Computed values

| crystal | symmetry | system | method | result |
|---|---|---|---|---|
| Sc2InS4 | I41/amd | Se substituting for S, 1 in 16 | HISS | density of states within about 0.4 eV of the Fermi level 0.060 states/eV per atom |
| Ti3Mo2Ni | P4/mmm, tetragonal | Cr incorporated on the Mo sublattice, 1 out of 8 | PBEsol | density of states within about 0.4 eV of the Fermi level 1.086 states/eV per atom; spin polarisation near the Fermi level -2.72 %; net spin moment of the cell 0.904 μB; largest spin moment on one atom 0.872 μB |
| Sn3Ge5 | Cm, monoclinic | neutral Ge monovacancy (site 4 of 5), 32 atoms per supercell | WC | density of states within about 0.4 eV of the Fermi level 0.205 states/eV per atom |
| La2Zn2In3 | P21/m, monoclinic | neutral In monovacancy (6-fold site), 28 atoms per supercell | PBEsol | density of states within about 0.4 eV of the Fermi level 0.570 states/eV per atom |